Calculations on Li3SbS4 (Pmn21) with r2SCAN+rVV10 yield a bulk modulus B of 32 GPa.

Calculations on LiCrGeO4 (P4122) with r2SCAN+U yield an enthalpy of formation of -2.22 eV atom⁻¹.

Calculations on BaB4C2N2 (Cmce, No. 64) with HSE06 yield a theoretical Eg^dir of 0.90 eV and a bandgap calculated with spin–orbit coupling (SOC) of 0.90 eV.

Calculations on ZrFeN2 (R-3m, No. 166) with r2SCAN yield a cell volume per atom of 11.0 Å^3/atom.

With r2SCAN, we obtain for CaTbScO4 (Pnma) a cell volume per atom of 12.6 Å^3/atom.

With HSE06, we obtain for BeCN2 (Cmc2_1, No. 36) a theoretical Eg^dir of 3.49 eV.

With HSE06, we obtain for CeGeAsO6 (P312, No. 149) a theoretical Eg^dir of 3.69 eV and a bandgap calculated with spin–orbit coupling (SOC) of 3.67 eV.

Calculations on Ti19Ge4N16 (R-3m, No. 166) with PBEsol yield a crystallographic density Dx of 5.78 g/cc, an energy relative to competing phases of 13 meV atom⁻¹ and a density of states at the Fermi level of 0.46 per eV per atom.

With r2SCAN+rVV10, we obtain for mitrofanovite Pt3Te4 (R-3m) an enthalpy of formation of -0.41 eV atom⁻¹.

Calculations on HgBi2O4 (C2/m, No. 12) with r2SCAN+rVV10 yield a theoretical bandgap energy of 2.32 eV.

With HSE06, we obtain for Ag3VO4 (P-43n) a theoretical Eg^dir of 2.30 eV and a bandgap calculated with spin–orbit coupling (SOC) of 2.07 eV.

With r2SCANh, we obtain for Sn5Ga19AuO40 (Cm, No. 8) a cell volume per atom of 11.6 Å^3/atom.

With HSE06, we obtain for LaAcO2Te (Cmcm) a theoretical bandgap energy of 1.19 eV.

With r2SCAN, we obtain for Cu4BaNaKO8 (Pmmn, No. 59) a magnetization M of 0.00 μB/atom.

Calculations on a (1 0 0)-oriented HgAg3 surface (Amm2, No. 38) (slab: large) with the study of adsorption in BEEF-vdW (on RPBE's structures) yield a BEEF-vdW ensemble uncertainty in the S adsorption energy of 0.16 eV.

Calculations on Cs10ICl9 (P4/mmm) with r2SCAN+rVV10 yield a cell volume per atom of 35.3 Å^3/atom.